Compound  Space group  System  Method  Remark  Result
L12 Al3Sc Σ5 (210)[001] STGB containing Cl substituted for Al  -  2.68 solute atoms per nm²  LAK + Landauer transport  the same calculation in r2SCAN missed its lab check on pure metals' clean boundaries; the solute changed the boundary's structure  increase in resistance-area product over the clean boundary 0.62 fΩ m²; area-normalized resistance 2.19 fΩ m²; mean probability of electron backscattering at the interface 55.7 %; specific Landauer conductance (per unit area) 0.2545 ×10¹⁵ S/m²
Σ5 (310)[001] symmetric tilt grain boundary in fluorite CoSi2  -  -  GGA-PBEsol  not checked against measurements; may include another fault beside the boundary; a lower structure may exist  work of separation of the interface 3.69 J/m²
cyclo[CH2CH2CH2CHCH] adsorbed on Ni/Si-terminated NiSi(010) (axes b < a < c)  -  -  rev-vdW-DF2  -  shortest C–Si bond length between adsorbate and surface 1.93 Å; maximum C-C bond length within the adsorbate 1.56 Å
alpha-Ga2O3  R-3c  substitutional yttrium impurity at the gallium site (YGa)  DD-RSH-CAM  -  300 K emission peak width (FWHM) for capture of a CBM electron by the +1 charge state 0.78 eV
H_i close to the Si(001)–HfO2 boundary  -  3.7 Å into the Si from interface 1, the upper (001) face of Si against HfO2, bonded to 2 Si at charge +1, bonded to 1 Si at charge -1  HSE06  one site in one model; a metastable level; its depth differs with its charge; this method missed its lab check; includes rebonding  vertical transition level relative to the Si valence band maximum, q = -1 → 0 0.42 eV; Franck-Condon shift in the final state of the -1 → 0 charge transition 0.38 eV; total mass-weighted displacement, 0/-1 6.9 amu^½ Å
low quartz (O2Si)  -  substitutional vanadium impurity at the silicon site, net spin 1 μB at charge 0 and 2 μB at charge -1  r²SCAN  such barriers missed their lab check, and real ones can be far lower  Eb,n (classical, CC diagram, q = 0 before capture) 0.23 eV; non-radiative electron-capture barrier by Marcus theory, starting from charge state 0 0.22 eV; Marcus barrier for hole capture in charge state -1 2.05 eV
ordered Hf0.5Zr0.5O2  Pc  vacant oxygen site (VO), polar orthorhombic phase, Hf and Zr in alternate (001) planes, charge -1, spin 1/2, on the O site with 2 Hf and 2 Zr at a mean 2.19 Å, about C1 symmetry, nucleus: Zr with 6 O at 2.10 to 2.26 Å, 3.33 Å from the atom with the most spin  DD-PBE0 on HSE06 geometries  hardly checked against measurements for such a metal; much of the isotropic part may be the PAW potential's error; the isotropic part is numerically unsure by about 3 MHz; the orbital term is left out, and may be large; the isotropic part lacks core polarization  a_iso(⁹¹Zr) 27.3 MHz
gas-phase reaction TaCl2 → TaCl + Cl  -  -  ωB97M-V//PBE0-D3(BJ)  unsure, as CCSD(T) disagrees; a ground state's spin is unsure; spin-orbit coupling is treated only roughly; the program warned about an electronic state  bond dissociation enthalpy (BDE) at 298 K 507.6 kJ mol⁻¹; ΔG_rxn at 298 K and 1 bar 473 kJ mol⁻¹; ΔG_rxn at 500 K and 1 bar 447 kJ mol⁻¹; ΔG_rxn at 700 K and 1 bar 422 kJ mol⁻¹
gas-phase ion-pair formation e⁻ + InH2(NEtMe) → InH2⁻ + NEtMe⁺ (rearranged) + e⁻  -  -  B2GP-PLYP-D3(BJ)//ωB97X-D3(BJ)  not checked against measurements  0 K thermochemical threshold energy 6.60 eV
gaseous HC3N⁻  -  doublet, anion of: cyanoacetylene  ωB97X-D3(BJ)  -  energy of zero-point vibrations 0.657 eV; lowest harmonic wavenumber ν̃_min 170 1/cm; highest harmonic vibrational frequency 3022 1/cm
monoclinic (P21/c) Hf0.5Zr0.5O2 with La on 18.8% of the cation sites and compensating vacancies on 4.69% of the O sites  -  stress-free, one quasi-random Hf13Zr13La6O61 cell  r²SCAN  not checked against measurements; the polar phase is strongly distorted  total energy difference with respect to the polar Pca2_1 polymorph 11.5 meV per formula unit
Hf0.5Zr0.5O2, tetragonal, S.G. P42/nmc, cation sites 6.25% La and 6.25% Ta  -  stress-free, one quasi-random Hf14Zr14La2Ta2O64 cell  r²SCAN  not checked against measurements  calculated bandgap (counting any defect levels) 4.33 eV
CH2NH* → CH2N* + H* on Mo(111)  -  -  r²SCAN+rVV10//rev-vdW-DF2  the same calculation in rev-vdW-DF2 missed its lab check  Ea from the adsorbed reactant 1.16 eV; transition-state energy referenced to the vapour-phase reactant -1.46 eV
surface reaction CH3N(C)CH2CN(CH2)CH3(ads) + O(ads) → CH3N(C)CH2CN(CH)CH3(ads) + OH(ads) on Ni(111)  -  -  rev-vdW-DF2  this method missed its lab check  activation barrier from reactants adsorbed at infinite separation 1.28 eV
amorphous In-Zn-O with In:Zn = 1:1  -  O atom (bonded to 3 In and 1 Zn; 2.77 Å from the defect) at interstitial H (charge -1; as H on metal; nearest metals In at 1.8 Å, Zn at 2.3 Å, Zn at 2.7 Å, Zn at 2.9 Å and Zn at 3.0 Å)  r²SCAN  not checked against measurements; a learned potential made the glass; usually not the lowest form at this charge; includes a lasting rearrangement of the glass; without the cell's charged background, about 0.2 eV higher per unit of positive charge; with the core hole its sign may differ  initial-state contribution to the O 1s binding energy shift from the average over O atoms in the defect-free film 0.16 eV; initial-state chemical shift of the O 1s XPS binding energy from the same atom's defect-free value 0.01 eV
amorphous mixed oxide of indium, gallium and zinc in the atomic proportions 1:1:2  -  O atom (bonded to 1 Ga and 2 Zn; 3.81 Å from the defect) at interstitial H (charge +1; as a hydroxyl; nearest metals Ga at 2.4 Å, Zn at 2.6 Å, Zn at 2.8 Å, Ga at 2.8 Å and In at 3.0 Å)  r²SCAN  such values missed their lab check; a learned potential made the glass  oxygen-17 quadrupolar coupling C_Q 6.21 MHz; η (EFG) 0.76
BaSiZn  P6_3/mmc  r2SCAN structure  PBEsol + Boltzmann transport with a constant mean free path  not checked against measurements  Δρ⊥/ρ0 (orbital, averaged over three axes, Bλ = 100 T·nm) 1.2 %; Δρ⊥/ρ0 (orbital, averaged over three axes, Bλ = 1000 T·nm) 52 %; longitudinal orbital magnetoresistance Δρ/ρ at Bℓ = 100 T nm, averaged over three axes 0.15 %; longitudinal orbital magnetoresistance Δρ/ρ at Bℓ = 1000 T nm, averaged over three axes 4.8 %
a-InGaZnO4 cooled at a rate of 270 × 10¹² K/s  -  O atom (bonded to 2 In and 2 Zn at 1.90 to 2.28 Å) (the lower in coupling of 2 such), defect-free, quenched sample 6  r²SCAN  such values missed their lab check; a learned potential made the glass  oxygen-17 quadrupolar coupling C_Q -3.85 MHz; η (EFG) 0.27
C–Sc pair (neutral atoms, isolated)  -  lowest electronic state found, head-on collision, by centre-of-mass energy  scalar-relativistic ωB97M-V  not checked against measurements  apsis of the collision at 1000 eV 0.3238 Å; apsis of the collision at 3000 eV 0.1955 Å
single Pt vacancy in a freestanding 1T-PtS2 monolayer  -  -  rev-vdW-DF2  not checked against measurements  formation energy of the neutral defect relative to bulk fcc Pt 3.80 eV; E^f(q = 0) at the Pt-rich limit 3.80 eV; E^f(q = 0) at the S-rich limit 2.80 eV
Fe_Mo in free-standing monolayer 2H-MoTe2  -  -  HSE06  a hybrid suits the metal reservoir poorly; not checked against measurements  formation energy of the neutral defect, referenced to bcc Fe and bcc Mo 2.19 eV
gas-phase reaction BCl2(OH) → BCl2 + OH  -  -  ωB97M-V//PBE0-D3(BJ)  not checked against measurements  bond dissociation enthalpy (BDE) at 298 K 621.6 kJ mol⁻¹; ΔG_rxn at 298 K and 1 bar 574 kJ mol⁻¹; ΔG_rxn at 500 K and 1 bar 542 kJ mol⁻¹; ΔG_rxn at 700 K and 1 bar 510 kJ mol⁻¹
Sb_4 cluster on the clean TiN(100) surface  -  lowest flat-lying form  r²SCAN+rVV10  -  minimum Sb–Sb distance within the cluster 2.83 Å; d_min to surface Ti 2.99 Å; qB(cluster) -1.21 e; cluster-projected net spin moment, Hirshfeld scheme 0.0 μ_B; cluster–support adhesion energy, E_adh (gas-phase cluster fixed in the adsorbed geometry as reference, positive for binding) 4.58 eV
cobalt (0001) bearing a complete H adlayer in the fcc positions  -  -  PBEsol ΔSCF on r²SCAN+rVV10 geometries  its calibration, in a metal, may not carry over  bulk Co 2p3/2 binding energy (interior line, referenced to the Fermi level, calibrated to one measured line) 778.35 eV